Calculated properties

According to RPBE, Cu replacing Ni at the coincidence interface of NiAl(110) with O-terminated α-quartz SiO<sub>2</sub>(0001) (one solute per 1.74 nm² of interface, lattice-matched at 15:8 surface cells with a 30° twist, mismatch strain of 2.9% and 0.8% taken up by SiO<sub>2</sub>) (remark: not checked against measurements; an idealized interface, with no sites tried inside the SiO2; the partner has distorted) has an E<sub>seg</sub> at the most stable segregation site, relative to a substitutional site in bulk NiAl (negative if bound) of -0.98 eV.
At the r2SCAN level, the Σ3 (112)[1-10] symmetric tilt CSL boundary in CsCl-type NiAl with Al substituted by Mg (one Al atom replaced by solute per 0.80 nm² of GB, 3.6 Å from the boundary plane) (remark: not checked against measurements) shows an energy change on moving the solute from a substitutional site in bulk NiAl to the segregation site of 0.01 eV.
According to PBEsol, Si substituting for Ni at the coincidence interface of NiAl(110) with Ru(0001) (one solute atom per 0.93 nm², matched at 8:15 surface cells, rotated by 30°, Ru strained by -0.2% and -2.2%) (remark: not checked against measurements; an idealized interface, with no sites tried inside the Ru) has an E<sub>seg</sub> at the most stable segregation site, relative to a substitutional site in bulk NiAl (negative if bound) of -1.91 eV.